{"compound": "Nowotny–Juza AsLiMg", "method": "the Wannier-Mott model (on r²SCAN's masses and permittivity)", "remark": "by the Wannier-Mott model", "calculated Eb of the optical-gap exciton [eV]": 0.03}
{"compound": "Bi3Se4", "space_group": "R-3m", "method": "r²SCAN+rVV10, from the Fermi surface", "mean free-carrier plasma frequency ωpl [eV]": 3.10}
{"compound": "In2S4Te", "space_group": "I4/m", "method": "r²SCAN with the gap of HSE06, with independent particles", "highest principal refractive index n_max (λ → ∞)": 2.79, "Wemple–DiDomenico oscillator energy [eV]": 4.8}
{"compound": "AsSSi", "space_group": "P-1", "method": "r²SCAN+rVV10", "modulus of rigidity (G) [GPa]": 13, "Young's modulus [GPa]": 34}
{"compound": "RuSSb (001)", "space_group": "P2_1/c", "method": "r²SCAN+rVV10", "surface energy per unit area [J m⁻²]": 1.43}
{"compound": "CdPSbSr2", "space_group": "Cmc2_1", "method": "r²SCAN+rVV10", "modulus of rigidity (G) [GPa]": 26, "Young's modulus [GPa]": 66}
{"compound": "ScCrC2", "space_group": "P63/mmc", "method": "r²SCAN, for the best-conducting or the mean polarisation", "remark": "above a zero of ε1 at 1.44 eV that is too damped to count", "energy of the lowest-lying plasmon mode for the most conducting or the mean polarization [eV]": 11.47}
{"compound": "ilmenite-type GeO3Zn", "method": "rev-vdW-DF2", "volumetric mass density [g/cc]": 6.12, "energy relative to the most stable decomposition products [meV atom⁻¹]": 16}
{"compound": "Rh3Te4", "space_group": "C2/m", "method": "r²SCAN+rVV10", "ΔHf [eV atom⁻¹]": -0.43}
{"compound": "Cd2Hg", "space_group": "I4/mmm", "method": "r²SCAN", "volumetric mass density [g/cc]": 10.32, "energy relative to the most stable decomposition products [meV atom⁻¹]": -2, "cohesive energy [eV atom⁻¹]": 0.87, "density of states at the Fermi level [per eV per atom]": 0.28}
{"compound": "Co3Sc2Si", "space_group": "P6_3/mmc", "method": "r²SCAN", "spin polarization P of the electric current (P < 0 for minority spin) [%]": 0.00, "lowest plasma frequency ωp along any direction [eV]": 1.59, "maximum plasma frequency over all directions [eV]": 2.94, "resistivity × mean free path (ρλ) [10⁻¹⁶ Ω m²]": 21.9, "product of bulk resistivity and mean free path along the most favourable axis [10⁻¹⁶ Ω m²]": 11.8, "product of bulk resistivity and mean free path along the least favourable axis [10⁻¹⁶ Ω m²]": 37.9}
{"compound": "beta-GaHO2", "system": "temperature: 300", "method": "Boltzmann equation in the hybrid HSE06", "direction-averaged lattice thermal conductivity κ_lat at 300 K from the HSE06 phonon BTE [W/m-K]": 10.91, "κL along the lowest-κ direction at 300 K (HSE06, BTE) [W/m-K]": 8.42, "highest-to-lowest directional ratio of lattice thermal conductivity κl at 300 K obtained by solving the BTE with HSE06": 1.86, "average phonon linewidth-to-frequency ratio at 300 K from the Boltzmann transport equation with HSE06 [%]": 1.90, "coherence fraction κC/κL at 300 K (HSE06, BTE) [%]": 2.18}